Calculated properties

amorphous InGaZnO4 cooled from the melt at 270 K/ps, In atom (with a share of the trapped electrons; neighbours O at 2.16, 2.20, 2.25 and 2.30 Å; nearest metal Zn at 2.64 Å; 5.22 Å from the defect) at interstitial H (charge -1; as a hydroxyl; nearest metals Ga at 2.5 Å, Ga at 2.6 Å, Zn at 2.6 Å, Ga at 2.8 Å and Zn at 2.9 Å) / HSE06 ΔSCF on r2SCAN geometries (remark: not checked against measurements; a learned potential made the glass; it may ionize in a larger cell; metals trap two of the electrons, and in HSE06 such forms are almost never as stable as charge +1; without the cell's charged background, about 0.2 eV higher per unit of positive charge) / In 3d XPS binding energy shift vs. the mean over In atoms in the defect-free film: -0.83 eV